Calculated properties

We ran r2SCAN-D4//ωB97X-D3(BJ) on the gas-phase dissociative electron attachment e⁻ + HfF4(PH3) → HfF3(PH3) + F⁻ (remark: not checked against measurements) and found that its thermochemical threshold at 0 K is 3.62 eV. When the gas-phase dissociative ionization e⁻ + FeOCl → FeO + Cl⁺ + 2 e⁻ is calculated with PBE0-D3(BJ)//ωB97X-D3(BJ) (remark: not checked against measurements; a ground state's spin is unsure), the thermochemical threshold at 0 K is 16.96 eV. When the gas-phase ion-pair formation e⁻ + MoO2Cl2 → MoOCl2⁺ + O⁻ + e⁻ is calculated with CCSD(T)//ωB97X-D3(BJ) (remark: not checked against measurements; some of this molecule's thresholds have a large triples correction), the thermochemical threshold at 0 K is 13.97 eV. When the capture of a free electron by vapor-phase Ni(CO)2(OH2) with dissociation to Ni(CO)2⁻ + H2O is calculated with B2GP-PLYP-D3(BJ)//ωB97X-D3(BJ) (remark: not checked against measurements; the double hybrid and the other functionals disagree; spin-contaminated), the thermochemical threshold at 0 K is 2.09 eV. When the gas-phase electron-impact dissociative ionization e + MoFCl2 → MoCl2⁺ + F + 2e is calculated with B2GP-PLYP-D3(BJ)//ωB97X-D3(BJ) (remark: not checked against measurements), the thermochemical threshold at 0 K is 13.78 eV. When the gas-phase dissociative electron attachment e⁻ + BH2(OiPr) → BH(OiPr)⁻ + H is calculated with B2GP-PLYP-D3(BJ)//ωB97X-D3(BJ) (remark: not checked against measurements), the thermochemical threshold at 0 K is 4.37 eV. We ran PBE0-D3(BJ)//ωB97X-D3(BJ) on the I-loss channel forming GeBr2⁻ in DEA to gaseous GeBr2I (remark: not checked against measurements) and found that its thermochemical threshold at 0 K is -0.61 eV. We ran B2GP-PLYP-D3(BJ)//ωB97X-D3(BJ) on the gas-phase dissociative ionization e⁻ + isoprene → CH2CHCCH2 + CH3⁺ + 2 e⁻ (parent molecule: 2-methyl-1,3-butadiene) (remark: this method's mean absolute error is over its lab check's limit) and found that its thermochemical threshold at 0 K is 13.59 eV.